crystal	case	theory	remark	¹⁷O quadrupole coupling constant (C_Q) [MHz]
amorphous Ga-Zn mixed oxide with a molar Ga-to-Zn ratio of 1:2	O atom (bonded to 1 Ga and 3 Zn; 3.56 Å from the defect) at interstitial H (charge -1; as a hydroxyl; nearest metals Ga at 2.4 Å, Zn at 2.5 Å, Zn at 2.5 Å, Zn at 2.7 Å and Zn at 2.7 Å)	HSE06 on r²SCAN geometries	such values missed their lab check; a learned potential made the glass; metals trap two of the electrons, and in HSE06 such forms are almost never as stable as charge +1; includes a lasting rearrangement of the glass	2.38